{"formula": "MnAgIn2Te4", "sg": "I-42m, no. 121", "case": "ε_biax = +1.5% in the (001) plane", "xc": "DFT-r2SCAN", "density of states within about 0.2 eV of the Fermi level [states/eV per atom]": 0.342, "spin polarisation near the Fermi level [%]": -65.71, "largest spin moment on one atom [μB]": 4.141}
{"formula": "β-ZrSi", "sg": "Cmcm", "case": "+2.25% uniaxial strain along [100], other dimensions held", "xc": "HISS", "density of states within about 0.2 eV of the Fermi level [states/eV per atom]": 0.224, "mean Fermi velocity [10⁵ m/s]": 5.306, "energy relative to the unstrained cell [meV/atom]": 6.696, "uniaxial stress, positive in tension [GPa]": 5.516}
{"formula": "SnTe2", "sg": "P63mc, no. 186", "xc": "HSEsol", "remark": "doubtful", "density of states within about 0.2 eV of the Fermi level [states/eV per atom]": 0.230}
{"formula": "Ca4RhAl3", "sg": "Pmm2", "xc": "DFT-PBEsol", "density of states within about 0.2 eV of the Fermi level [states/eV per atom]": 0.593}
{"formula": "Pd5Ag", "sg": "C2/m", "case": "+2% biaxial strain in the (001) plane", "xc": "DFT-PBEsol", "density of states within about 0.2 eV of the Fermi level [states/eV per atom]": 1.725, "energy relative to the unstrained cell [meV/atom]": 10.56, "mean in-plane stress, positive in tension [GPa]": 5.408}
{"formula": "PdCo3GeSi3", "sg": "R3, no. 146", "case": "under an applied pressure of 20 GPa", "xc": "HSE12", "density of states within about 0.2 eV of the Fermi level [states/eV per atom]": 0.251}
{"formula": "Fe7Ni2", "sg": "P-31m, no. 162", "xc": "DFT (LDA)", "density of states within about 0.2 eV of the Fermi level [states/eV per atom]": 1.248, "spin polarisation near the Fermi level [%]": -32.14, "largest spin moment on one atom [μB]": 2.453}
{"formula": "AuGa", "sg": "P21/m", "xc": "DFT-r2SCAN", "density of states within about 0.2 eV of the Fermi level [states/eV per atom]": 0.255}